{"formula": "HfGeO4", "sg": "P-42_1m, #113", "case": "-1.2% biaxial strain parallel to (001)", "xc": "DFT-PBEsol", "effective mass of electrons [m_e]": 0.46}
{"formula": "ZnHf", "sg": "Pm-3m, #221", "xc": "PET-OMat-S (machine-learned potential)", "bulk modulus B [GPa]": 114}